DFT results

- LaY3P4 (I4/mmm), (100) surface, 5.8 Å film: DFT (PBE) electron work function 3.70 eV
- iridarsenite (IrAs₂) (P2₁/c, #14), (010) slab, 9.1 Å film: DFT (PBE) electron work function 4.87 eV
- MnRh (Pm-3m), (110) surface, 8.5 Å film: DFT (PBEsol) electron work function 4.68 eV
- CoAgAl₂(110) surface (P4/mmm, #123), 4.1 Å film: DFT-LDA electron work function 4.71 eV